Crystal; Space group; Case; Theory; Formation energy per atom [eV atom⁻¹]
KYO2; R-3m, No. 166; -; DFT-PBE; -2.8
RbAuZnSb2; P42/mmc, No. 131; -; r2SCAN+rVV10; -0.3
Si2O2NF; P21, No. 4; -; optB86b-vdW; -2.5
CaMgSn; Pnma; -; DFT-r2SCAN; -0.7
NaTlZn2S4; R-3m; -; DFT-r2SCAN; -0.8
chromium orthoborate; C2/c, No. 15; -; DFT-PBE; -2.1
UOs2Si2; I4/mmm; no spin; DFT-r2SCAN; -0.6
Zn(OH)Cl; P21, No. 4; -; DFT-r2SCAN; -1.3
Mg3NiO4; P2/c, No. 13; -; r2SCAN+U; -2.6
CsLiSe; P213, No. 198; -; DFT-r2SCAN; -1.3
B82-Zr2Al; P63/mmc, No. 194; -; DFT-r2SCAN; -0.4
Li2FeN2; Ibam, No. 72; non-spin-polarized; DFT-r2SCAN; -0.3
NaMo2F7; Fm-3m, No. 225; -; DFT-HSE06; -2.3
RuP3; P-1, No. 2; -; DFT-HSE06; -0.7
Nb3V3RhGa; R3, No. 146; -; DFT-PBE; -0.2
Na3La2(BO3)3; C2; -; DFT-r2SCAN; -2.9